Simulation summary

compound	case	functional	remark	result
gaseous Ru(allyl)Cl(CO)3	name: (allyl)tricarbonylchlororuthenium	ωB97X-D3(BJ)	-	net Hirshfeld charge on the Ru atom 0.33 e; net Hirshfeld charge on the allyl ligand -0.03 e; net Hirshfeld charge on the Cl atom -0.35 e; lowest sum of C and O Hirshfeld charges within one carbonyl ligand -0.02 e; maximum Hirshfeld ligand charge q_max(CO) 0.03 e
CH3CHCH2/Ni(111)	-	optB88-vdW//rev-vdW-DF2	the same calculation in rev-vdW-DF2 missed its lab check on binding energies	Gibbs adsorption energy within the harmonic approximation at 200 °C and 10 Pa 0.22 eV; Gibbs adsorption energy within the harmonic approximation at 300 °C and 10 Pa 0.49 eV; Gibbs adsorption energy within the harmonic approximation at 400 °C and 10 Pa 0.75 eV
cleavage of the In–N bond by H3PO4 in water for the In(OH)2(H2O)-NH2 cluster model of InN	3 additional explicit H₂O, etchant at 1 mol L⁻¹, path starting with binding of the new group at the metal center	LC-ωPBE-D3(BJ)/SMD//B3LYP-D4	this method missed its lab check; the metal has fewer neighbors than in many solids, so may react far more easily than its film; the metal may hold too few waters; ωB97M-V's barriers on metals are below measured ones	free energy of activation ΔG_act (25 °C, max. rise from reactants or any prior minimum) 63.8 kJ/mol; base-10 logarithm of the per-bond Eyring rate in s⁻¹ at 25 °C and an etchant concentration of 1 mol L⁻¹ 1.6
gas-phase reaction WCl5 + H2 → WHCl4 + HCl	-	ωB97M(2)//PBE0-D3(BJ)	not checked against measurements; spin-orbit coupling is treated only roughly	ΔH_rxn at 298 K 80.3 kJ/mol